Calculated properties

NiP₂Rb₂ [Cmcm] was studied in HSE, where its calculated minimum direct energy gap equals 2.00 eV. Within r²SCAN, FeH₅K₂ [C2/m] is found to have an average volume per atom of 13.6 A^3/atom. Br₆PbSn₂ [R3̄] was studied in r²SCAN+rVV10, where its total magnetic moment per atom equals 0.00 Bohr magnetons per atom. Within GW (G₀W₀@r²SCAN), Sr2GaTaO6 [I4/m] (start: r²SCAN) is found to have a calculated band gap Eg of 6.30 eV. AsCrO₄ [I4₁md] (gap: HSE06, wavelength: 589, thickness: 500) was studied in r²SCAN with independent particles and HSE06's gap, where its ion-clamped dielectric constant within the independent-particle approximation (IPA) equals 4.56. AlF₂HO [Cc] was studied in HSE, where its calculated band gap Eg equals 8.00 eV. Be₂IrPt [Fm3̄m] was studied in GGA-PBE, where its total magnetic moment per atom equals 0.00 Bohr magnetons per atom. Within r²SCAN, ThPt2Cu [Pnma] is found to have an average volume per atom of 18.3 A^3/atom.